Computed values

1. In5Ga2P5As2 in R3m, no. 160, at 1 gigapascals: GGA-PBEsol average volume per atom 24.3 Å^3/atom
2. Cd5OSe4 in I-4m2, no. 119, at the lattice parameters of Cd5OS4: r²SCAN avg. NN distance r_NN 2.444 angstrom, mean bond length between the Se site and its 4 nearest neighbours 2.560 angstrom
3. Li2GeSSe2 in Cmc21, no. 36: GGA-PBEsol static ε_r 8.3
4. Ga2AlBN4 in P-42m, no. 111: GGA-PBEsol bulk elastic modulus 226 GPa
5. V2CuAl in I4/mmm: PET-OMAD-S (machine-learned potential) elastic stiffness c11 168.8 GPa, elastic stiffness c12 175.3 GPa, elastic stiffness c13 121.4 GPa, elastic stiffness c33 244.8 GPa, elastic stiffness c44 122.6 GPa
6. carborundum (SiC) in P-6m2, no. 187, ε_[11-20] = +0.5%, uniaxial: vdW-DF3-opt1 strain energy 0.461 meV per atom, uniaxial normal stress (compression negative) 2.294 GPa
7. PtMn3B2 in Fmm2, no. 42: GGA-PBEsol magnetic moment per atom 0.69 μ_B/atom
8. Ag2CuRu in P4mm: r²SCAN E_f 0.33 eV/atom